Simulation summary

a regular Si-Si bond with added Cl near the interface of SiO2 on Si(001) (model 2), 1.9 Å into the Si from interface 1
functional: HSE06
remark: one site in one model; the defect moves or rebonds away from this site; includes a wider rearrangement of the stack; not checked against measurements
binding energy E$_b$ referenced to an isolated Cl atom, positive for a bound state, with the defect charge unchanged at +1: 3.34 eV
BE relative to gas-phase atomic Cl (E$_F$ − E$_V$ = 0 in Si, positive = favorable binding): 2.00 eV